AgCuK₂C₄ (P4₂/mnm, #136) was studied in HSE06, where its computed E_g equals 3.29 eV.

Within r2SCAN, KB2O3F (P-3) is found to have a heat of formation of -2.71 eV atom⁻¹.